Calculated properties

Formula	Space group	Case	Functional	Result
SnPt₂Sb	No. 187	(10-10) face	r²SCAN	surface energy σ 0.8 J/m²
Sr3SiO5	I4/mcm	-	r²SCAN	volumetric mass density 4.83 g/cm³; cohesive energy 5.89 eV/atom
La2CoHfO6	P21/c	-	r²SCAN+U	signed distance to the hull of all other phases (positive above) -5 meV atom⁻¹
AlGaNi₃Si₄	No. 44	(132) face, spin-paired calculation	r²SCAN	surface energy σ 1.6 J/m²